Calculated properties

| formula | space group | system | method | remark | total magnetic moment per cell [μ_B] | highest spin moment of any atom [μ_B] |
|---|---|---|---|---|---|---|
| GaAlAs2 | Pmn2_1 | lead incorporated on the aluminum sublattice, site fraction 1/8 | GGA-PBE | doubtful | 0.300 | 0.026 |
| Bi3SbTe6 | - | neutral Bi-on-Te antisite (site 2 of 6) in a sheet, 20-atom cell | GGA-PBE | doubtful: the moment doesn't fit the electron count, so bands are partly filled on this k-mesh | 0.546 | 0.066 |